formula & functional & remark & barrier to pass through the sheet from where it lands [eV] \\
\hline
one In atom adsorbed on 4% biaxially tensile-strained free-standing pristine graphene & HSE06+rVV10 on r2SCAN+rVV10 geometries & not checked against measurements & 10.64 \\